FeC<sub>4</sub>O<sub>4</sub> in No. 72, +2% uniaxial strain along [100], other dimensions held / hybrid DFT (HSE06) / computed band gap: 3.07 eV
Ta3Nb2C5 in Immm / hybrid DFT (HSE06) / computed band gap: 0.00 eV